DFT-PBEsol gives substitutional Rh on the Ta site at the 1/2⟨111⟩ 71° mixed dislocation in cubic tantalum (space group Im-3m) (1/2⟨111⟩(110) slip system, dislocation line along ⟨111⟩, one defect every 8.5 Å along the dislocation) a distance from Rh to its nearest atom (at the core) of 2.52 Å, a Löwdin charge of Rh (at the core) of 0.25 e, a distance of its best site from the core's centre of 1.5 Å and an excess Voronoi volume of its best site in the clean core of -4.4 %.
rev-vdW-DF2 predicts that CoCl adsorbed on Co/Si-terminated CoSi(100) precovered with 6.8 CH3 per nm² (1.17 nm² cell) (remark: this method missed its lab check on clean surfaces; the layer rearranges into a higher form than its reference, and a lower one may exist) has a formation energy (against Co(s), HCl(g) and H2(g)) of -0.67 eV and a change in adsorption energy from the clean surface (positive if weaker) of 0.17 eV.
HSE06 on r2SCAN geometries predicts that an O atom (bonded to 2 In, 1 Ga and 1 Zn; 2.64 Å from the defect) at an O vacancy with one H 2.9 Å away (charge -1; as H on metal; the missing O was bonded to 2 In, 1 Ga and 1 Zn; the metals nearest to the vacant site are In at 1.4 Å, Ga at 1.7 Å, In at 2.5 Å, Zn at 2.5 Å and In at 3.6 Å) in a-InGaZnO (In:Ga:Zn = 3:1:1) (remark: such values missed their lab check; a learned potential made the glass; metals trap two of the electrons, and in HSE06 such forms are almost never as stable as charge +1) has a quadrupole coupling C_Q of ¹⁷O of -3.12 MHz.
transition-state theory on r2SCAN+rVV10 predicts that one H2O molecule in a-GeSe2 (at one supercell's bottleneck, with a closest H–Se contact of 2.26 Å and its centre 2.05 Å from the nearest atom of the empty host) (remark: not checked against measurements; a learned potential made the glass; may hold only below about 10^3 Pa; a lower path may be missing; uncertain by an order of magnitude or more; a real film may be far more permeable) has a log10 of the permeability in mol/(m s Pa) (that cell's, dilute gas, 25 °C) of -19.7.